Simulation summary

Task: estimate the PBE result for HfNbO4 [Pmmn] (remark: doubtful).
Answer: electronic DOS in a window of about ±0.4 eV centered on the Fermi energy 0.514 states/eV per atom

Task: estimate the vdW-DF2 result for Hf3Zr4N7 [Immm].
Answer: electronic DOS in a window of about ±0.4 eV centered on the Fermi energy 0.318 states/eV per atom

Q: What does rev-vdW-DF2 give for BInN2 [R32] (pressure: 12 GPa)?
A: The electronic DOS in a window of about ±0.4 eV centered on the Fermi energy is 0.116 states/eV per atom.

Q: What does r2SCAN+D3(BJ) give for Mo3Se8V [Pmm2] (sheared by +1.5% between the [001] and [010] axes)?
A: The electronic DOS in a window of about ±0.4 eV centered on the Fermi energy is 0.267 states/eV per atom, the E_strain is 0.278 meV atom⁻¹ and the tangential stress is 0.244 GPa.

Task: estimate the r2SCAN result for Fe4AsPCl2 [P4mm] (no spin).
Answer: electronic DOS in a window of about ±0.4 eV centered on the Fermi energy 0.708 states/eV per atom

Task: estimate the r2SCAN result for C8Hf4W3Zr [Cm] (-2.4% (001) biaxial strain).
Answer: electronic DOS in a window of about ±0.4 eV centered on the Fermi energy 0.246 states/eV per atom

Q: What does PBEsol give for NSeTa [P21/c] (uniaxial [010] strain of +0.8%)?
A: The electronic DOS in a window of about ±0.4 eV centered on the Fermi energy is 0.139 states/eV per atom, the E_strain is 0.531 meV atom⁻¹ and the uniaxial stress (tension positive) is 1.560 GPa.

Q: What does PBEsol+SOC give for Te [C2/m] (at 2 GPa)?
A: The electronic DOS in a window of about ±0.4 eV centered on the Fermi energy is 0.545 states/eV per atom.

Task: estimate the PBEsol result for InAuO [P-42m].
Answer: electronic DOS in a window of about ±0.4 eV centered on the Fermi energy 0.212 states/eV per atom

Q: What does PBE+D3(BJ) give for S4SnV [P2/m] (+1.5% (100) biaxial strain) (remark: not the ground state)?
A: The electronic DOS in a window of about ±0.4 eV centered on the Fermi energy is 0.533 states/eV per atom, the max. atomic spin moment ms is 0.808 μB, the E_strain is 4.078 meV atom⁻¹ and the mean in-plane stress (negative in compression) is 2.122 GPa.

Task: estimate the optB88-vdW result for B2NAs [Pm] (+4.5% shear strain between [001] and [010]).
Answer: electronic DOS in a window of about ±0.4 eV centered on the Fermi energy 0.112 states/eV per atom

Q: What does PBEsol+D3(BJ) give for Cd5O6Sn [P31m]?
A: The electronic DOS in a window of about ±0.4 eV centered on the Fermi energy is 0.109 states/eV per atom.

Q: What does PBE give for Hf2N7Zr5 [C2/m] (+1.2% (010) biaxial strain)?
A: The electronic DOS in a window of about ±0.4 eV centered on the Fermi energy is 0.325 states/eV per atom, the E_strain is 5.201 meV atom⁻¹ and the mean in-plane stress (negative in compression) is 5.550 GPa.

Q: What does r2SCAN give for Fe3GeZr2 [P63/mmc] (spin polarization neglected) (remark: doubtful)?
A: The electronic DOS in a window of about ±0.4 eV centered on the Fermi energy is 1.455 states/eV per atom.

Q: What does LDA give for C3PbSi3Sn [P3m1] (uniaxial [11-20] strain of +1.5%) (remark: doubtful: the cells may differ in a second way, such as a distortion that only some of them made, so their differences needn't come from the stated change)?
A: The electronic DOS in a window of about ±0.4 eV centered on the Fermi energy is 0.208 states/eV per atom.

Task: estimate the LDA result for TiZr2Ta5Si4 [Cmm2] (-3% uniaxial strain along [010], other dimensions held).
Answer: electronic DOS in a window of about ±0.4 eV centered on the Fermi energy 0.563 states/eV per atom, E_strain 17.11 meV atom⁻¹ and uniaxial stress (tension positive) -12.06 GPa

Task: estimate the LDA result for Fe5CdO8 [F-43m] (at 6 GPa).
Answer: electronic DOS in a window of about ±0.4 eV centered on the Fermi energy 0.736 states/eV per atom, spin polarization near EF -27.32 % and max. atomic spin moment ms 3.572 μB

Q: What does PBEsol give for AgAs2 [Pa-3]?
A: The electronic DOS in a window of about ±0.4 eV centered on the Fermi energy is 0.467 states/eV per atom.

Task: estimate the PBE result for N6Sc5Y [P-3m1] (-1.2% (0001) biaxial strain).
Answer: electronic DOS in a window of about ±0.4 eV centered on the Fermi energy 0.040 states/eV per atom

Task: estimate the r2SCAN+D3(BJ) result for Pt2S2SeTe [C2/m] (+1% uniaxial strain along [010]).
Answer: electronic DOS in a window of about ±0.4 eV centered on the Fermi energy 0.197 states/eV per atom, E_strain 0.858 meV atom⁻¹ and uniaxial stress (tension positive) 1.053 GPa

Task: estimate the LDA result for Cr4MgS8 [R3m] (uniaxial [11-20] strain of +3%) (remark: doubtful: the average over energy may be far from the value at the Fermi level itself, and can even change the other way).
Answer: electronic DOS in a window of about ±0.4 eV centered on the Fermi energy 0.410 states/eV per atom

Task: estimate the r2SCAN result for Hf3Ti2NbN6 [Amm2] (+4.5% uniaxial strain along [100]).
Answer: electronic DOS in a window of about ±0.4 eV centered on the Fermi energy 0.384 states/eV per atom

Task: estimate the RPBE result for Hf3N6Ti2Zr [Pm] (+0.75% (001) biaxial strain).
Answer: electronic DOS in a window of about ±0.4 eV centered on the Fermi energy 0.371 states/eV per atom

Task: estimate the LDA result for Co7Ge6Hf4 [Im-3m].
Answer: electronic DOS in a window of about ±0.4 eV centered on the Fermi energy 0.474 states/eV per atom